With r²SCAN+rVV10, we obtain for YbBiCl₆ in C2 a theoretical least direct gap of 0.35 eV and a theoretical band gap with spin-orbit coupling of 0.32 eV.
With r²SCAN+rVV10, we obtain for C₁₂H₁₈Cu₄I₄N₄ in P-1 a theoretical least direct gap of 2.82 eV and a theoretical band gap with spin-orbit coupling of 2.76 eV.
With r²SCAN+rVV10, we obtain for CsF·2H₂O in Pmc2₁ a theoretical least direct gap of 5.89 eV.
Calculations on CsSbPo₂ in P2₁/c with r²SCAN+rVV10 yield a theoretical least direct gap of 0.61 eV and a theoretical band gap with spin-orbit coupling of 0.31 eV.